Computed values

(001) silicon with a nitrided SiO2 dielectric, Si atom (bonded to 1 H at 1.46 Å and 3 O at 1.63 Å; 5.8 Å into the amorphous SiO2 from the interface) in a stack by HSE06 hybrid DFT (remark: one small model of the interface) => intrinsic-atomic-orbital (IAO) charge of Si (ground state) 1.58 e